Computed values

Pd$_5$GeSb [P4/mmm], (113) facet
functional: r²SCAN+rVV10
E$_{vac}$ − E$_F$: 4.76 eV

Hg2SnS2Br2 [P21/c]
functional: an independent-particle absorption spectrum (r²SCAN+rVV10, shifted to HSE06's gap)
theoretical absorption onset relative to the band gap: 0.26 eV
optical birefringence at 589 nm: 0.088
real part of the complex refractive index at 589 nm: 2.66

iron cobalt aluminum silicide (Fe$_4$Co$_4$Al$_5$Si$_3$) [P$\bar{4}$3m]
functional: r²SCAN
K$_0$: 229 GPa

HgS2 [C2/c]
functional: r²SCAN
formation enthalpy: -0.04 eV atom⁻¹

TmAgTe2 [P3m1]
functional: r²SCAN+rVV10
K$_0$: 51 GPa

copper manganese aluminum telluride (CuMn$_2$AlTe$_4$) [I$\bar{4}$2m]
functional: a learned potential, Reuss's bound at 300 K, on a structure that the potential relaxed and DFT didn't
K$_R$ (300 K, MLIP): 47.4 GPa

NaCa$_2$Ga$_2$N$_2$H [I4/mmm], spin-orbit: if heavy
functional: phonons alone in r²SCAN, at 300 K
resistivity due to phonon scattering at room temperature, calculated with the r2SCAN functional and any correction for spin-orbit interaction: 17.40 μΩ-cm
electron λ$_{mfp}$ (300 K, r2SCAN, any SOC correction applied): 19.2 nm

molybdenum ruthenium boride (MoRu$_3$B$_8$) [Pmm2]
functional: r²SCAN
formation enthalpy: -0.34 eV atom⁻¹

Ba$_3$(AsO$_4$)$_2$ [R$\bar{3}$m]
functional: HSE06
theoretical band-gap energy: 6.33 eV

bismuth indium sulfide (BiInS$_3$) [P2$_1$/m]
functional: r²SCAN+rVV10
largest principal value of the r2SCAN BTE lattice thermal conductivity tensor at room temperature: 2.37 W m-1 K-1

zirconium palladium tin antimonide (Zr$_4$Pd$_4$Sn$_3$Sb) [P$\bar{4}$3m]
functional: r²SCAN
formation enthalpy: -0.83 eV atom⁻¹

yttrium aluminum chromium oxide (Y$_3$Al$_3$Cr$_2$O$_{12}$) [Ia$\bar{3}$d]
functional: r²SCAN
−ΔE$_{rxn}$ with H2O(s): 0.12 eV per molecule
first-step mass uptake from ice: 2.8 %

vanadium molybdenum hydride (V$_2$Mo$_3$H) [I$\bar{4}$m2]
functional: PBEsol
V/N: 12.4 Å³/atom

Ba$_4$Y$_3$AgAl$_4$O$_{15}$ [Cmc2$_1$]
functional: r²SCAN
largest principal value of the r2SCAN BTE lattice thermal conductivity tensor at room temperature: 1.23 W m-1 K-1

TaMo2 [I4/mmm], spin-orbit: if heavy
functional: the Boltzmann equation for a metal (r²SCAN, scaled by Ziman's formula, with PBEsol's spin-orbit correction)
phonon contribution to the resistivity at 77 K from Ziman's formula with the r2SCAN functional and any spin-orbit coupling (SOC) correction: 0.52 μΩ-cm

(C2H6)(CH4)(HCl)2(PClF2) [P1]
functional: r²SCAN+rVV10
formation enthalpy: -0.63 eV atom⁻¹